Calculated properties

compound; space group; system; method; remark; result
KSr2AsCl2; P-6m2, No. 187; -; GGA-PBE; -; calculated minimum direct band gap 0.577 eV
LaYS3; P3m1, No. 156; uniaxial [0001] strain of +2.4%; GGA-PBE; doubtful; εs 22
NbP; I41md, No. 109; -; GGA-PBEsol; -; lowest Γ-point phonon frequency excluding acoustic modes (imaginary reported as negative) 180.7 cm⁻¹
Hf3TiC4; P4/mmm; -; GGA-PBEsol; -; cell volume per atom 12 Å^3/atom